DFT results

[hybrid DFT (HSE06)] silicon, pair made of substitutional gold and interstitial carbon, net spin moment: 0 μB for charge -1, 1 μB for charge -2 (remark: the same atoms are lower as another defect; the spin is unsure; may be a broken-symmetry spin state; such energies were too low in their lab check): vertical photoionization energy for electron emission from charge state -2 = 0.20 eV, vertical PL energy, valence band hole captured by the defect at q = -2 = 0.95 eV
[DFT (r2SCAN)] β-gallium(III) oxide, oxygen-site selenium, O site in a shell of 3 Ga, mean radius 1.91 Å, charge states +4 and +3 with net moments of 0 μB and 1 μB respectively, the +4 state being metastable (remark: it has rearranged away from the named sites; one charge is never the lowest (negative U); an unsure charge correction; the host also self-traps holes; such energies were too low in their lab check): vertical absorption energy for exciting a valence band electron to the defect at charge +4 = 2.49 eV
[HISS] ferroelectric orthorhombic hafnia, hafnium-site indium, net spin moment: 1 μB for charge -2, 0 μB for charge -3 (remark: one charge is never the lowest (negative U); the same atoms are lower as another defect; such values missed their lab check): vertical photoionization energy for electron emission from charge state -3 = 2.57 eV, vertical PL energy, valence band hole captured by the defect at q = -3 = 4.40 eV